Formula, Space group, System, Theory, Remark, Result
K₃TlIn₂I₆, Cm, -, PBEsol, -, hole mass (harmonic mean over directions) 1.229 m_e; shear modulus (Hill average) 5.59 GPa; Young's modulus (Hill average) 14.87 GPa; highest zone-centre vibration of the computed cell 111.9 cm⁻¹; energy of mixing from KTlI2 and KInI2 in the R3m structure -0.009 meV/atom; Poisson's ratio (Hill average) 0.330
Zr₂Ir, I4/mcm, -, r2SCAN, -, lowest optical phonon at the zone centre (negative if imaginary) 83.93 cm⁻¹
titanium orthosilicate, Cmmm, shear strain of +4.5% between the [010] and [001] directions, HSE06, -, theoretical smallest direct gap 2.644 eV
Y₄InGa₃Se₂, Pm, -, LDA, doubtful: it includes the strain energy of another functional's geometry, formation energy -1.18 eV/atom